Calculated properties

| formula | symmetry | case | functional | remark | result |
|---|---|---|---|---|---|
| CaCdOTe | P6₃mc | - | SG4 | without LO-TO splitting | highest phonon wavenumber at q = 0 (without LO–TO splitting) 508 cm⁻¹ |
| K₄Ca₂Cd₂BiSb₃ | Fmm2 | - | r2SCAN | - | formation energy from the elements -0.77 eV/atom |
| YCuSeTe | R3̄m | keeping the LaCuSeTe lattice | LDA | - | theoretical direct gap E_g,dir 0.868 eV |
| GeB | Iba2 | keeping the GeC lattice | r2SCAN | - | average nearest-neighbor distance 1.836 angstrom; average B-site bond length (first coordination sphere) 1.634 angstrom |
| ordered Cd₀.₆Mg₀.₄S₀.₂Te₀.₈ | Imm2 | - | PET-OMAD-S (machine-learned potential) | without LO-TO splitting | highest phonon wavenumber at q = 0 (without LO–TO splitting) 284 cm⁻¹ |
| Rb₂NaRhBr₆ | P3̄m1 | - | r2SCAN+D3(BJ) | - | m_h* (harmonic average over directions) 3.068 m_e |
| WPt | P1̄ | - | HSE06 | - | theoretical band gap 0.00 eV |
| LuDyO₄ | Cm | - | HSE06 | doubtful | theoretical band gap 5.55 eV |